Compound & Symmetry & System & Theory & Remark & Net moment [μB per atom] \\
\hline
CoAgAl2 & P4/mmm & -3% biaxial strain in the (001) plane & PBEsol & - & 0.10 \\
CrVS4 & P-6m2 & - & r2SCAN+rVV10 & - & 0.15 \\
CsCl-type HfCo & - & - & PBE & not the ground state; doubtful & 0.38 \\
Mn2Co2Ta2O9 & P-3c1 & - & r²SCAN & - & 1.07 \\